First-principles data

ZnNiSc2Si2 (space group Pmm2, No. 25) by hybrid DFT (HSE06) (remark: doubtful: it includes the strain energy of another functional's geometry) → formation energy per atom -0.7 eV atom⁻¹
V2Al (space group Cmcm) by SCAN+rVV10 → formation energy per atom -0.2 eV atom⁻¹